the reaction cyclo[CH(SiI2)CHCHCHCH]* → (Cp)* + SiI2* on Si-terminated TaSi2(10-12) | rev-vdW-DF2 (remark: not checked against measurements) | reaction energy for separately adsorbed reactants and products: 0.47 eV